Simulation summary

formula; case; functional; remark; result
bare anatase TiO2(101); ordered monolayer of the phosphonic acid C12H11O3P (R-PO(OH)2 → RPO3H* + H*, R = biphenyl-4-yl, H* on a surface anion); BEEF-vdW on rev-vdW-DF2 geometries; "this kind of calculation missed its lab check; at one density or more, not every molecule is bonded to the surface; at one density or more, protons moved, so the layer isn't quite the equation's product"; SAM packing density with the lowest energy per adsorbate (2.58 vs 3.45 vs 5.17) 3.45 molecules/nm²
clean Cu(111) single-crystal surface; ordered monolayer of the phosphonic acid C12H27O3P (R-PO(OH)2 → RPO3H* + ½ H2, R = dodecyl); optB88-vdW on rev-vdW-DF2 geometries; this kind of calculation missed its lab check; SAM packing density with the lowest energy per adsorbate (3.64 vs 4.55 vs 5.21) 4.55 molecules/nm²
clean Mo(110) single-crystal surface; ordered monolayer of the amine C6H7N (R-NH2 → RNH2*, R = phenyl); optB88-vdW on rev-vdW-DF2 geometries; this kind of calculation missed its lab check; SAM packing density with the lowest energy per adsorbate (3.58 vs 4.09 vs 4.77) 3.58 molecules/nm²
clean Cu₂O(111) surface; ordered monolayer of the phosphonic acid C2H7O3P (R-PO(OH)2 → RPO3H* + H*, R = ethyl, H* on a surface anion); optB88-vdW on rev-vdW-DF2 geometries; "this kind of calculation missed its lab check; a non-stoichiometric surface may be more stable; at one density or more, not every molecule is bonded to the surface; at one density or more, protons moved, so the layer isn't quite the equation's product; at one density or more, includes a rearrangement of the surface"; packing density with the lower energy per molecule (3.23 vs. 4.84) 3.23 molecules/nm²
bare m-HfO₂(1̄11) surface; ordered monolayer of the amine C12H27N (R-NH2 → RNH2*, R = dodecyl); optB88-vdW on rev-vdW-DF2 geometries; this kind of calculation missed its lab check; packing density with the lower energy per molecule (2.29 vs. 4.58) 2.29 molecules/nm²
clean TiN(100) surface; ordered monolayer of the thiol C6H6S (R-SH → RS* + ½ H2, R = phenyl); BEEF-vdW on rev-vdW-DF2 geometries; this kind of calculation missed its lab check; SAM packing density with the lowest energy per adsorbate (3.2 vs 3.74 vs 4.48) 3.20 molecules/nm²
clean W(110) single-crystal surface; ordered monolayer of the alcohol C18H38O (R-OH → RO* + ½ H2, R = octadecyl); optB88-vdW on rev-vdW-DF2 geometries; this kind of calculation missed its lab check; SAM packing density with the lowest energy per adsorbate (3.54 vs 4.04 vs 4.72) 3.54 molecules/nm²
clean Ru(0001) single-crystal surface; ordered monolayer of the thiol C2H6S (R-SH → RS* + ½ H2, R = ethyl); rev-vdW-DF2; this kind of calculation missed its lab check; SAM packing density with the lowest energy per adsorbate (3.97 vs 4.54 vs 5.29) 4.54 molecules/nm²
clean Au(111) single-crystal surface; ordered monolayer of the thiol C12H26S (R-SH → RS* + ½ H2, R = dodecyl); rev-vdW-DF2; "this kind of calculation missed its lab check; without the metal adatoms that real thiolates bind; without the herringbone reconstruction"; SAM packing density with the lowest energy per adsorbate (3.92 vs 4.58 vs 5.49) 4.58 molecules/nm²
bare α-Al2O3(0001); ordered monolayer of the thiol C11H24OS (R-SH → RS* + H*, R = 11-hydroxyundecyl, H* on a surface anion); rev-vdW-DF2; this kind of calculation missed its lab check; SAM packing density with the lowest energy per adsorbate (2.56 vs 3.41 vs 5.11) 3.41 molecules/nm²
α-cristobalite SiO2(101) with 4.9 single silanols per nm²; ordered monolayer of the silanetriol C7H10O3Si (O-H* + R-Si(OH)3 → O-Si(OH)2R* + H2O, R = benzyl); BEEF-vdW on rev-vdW-DF2 geometries; "this kind of calculation missed its lab check; the silanes aren't cross-linked"; packing density with the lower energy per molecule (2.45 vs. 4.9) 2.45 molecules/nm²
β-Si₃N₄(0001) with surface densities of 6.0 nm⁻² for OH and 6.0 nm⁻² for NH; ordered monolayer of the silanetriol C12H12O3Si (O-H* + R-Si(OH)3 → O-Si(OH)2R* + H2O, R = biphenyl-4-yl); BEEF-vdW on rev-vdW-DF2 geometries; "this kind of calculation missed its lab check; the silanes aren't cross-linked"; packing density with the lower energy per molecule (2 vs. 4) 2.00 molecules/nm²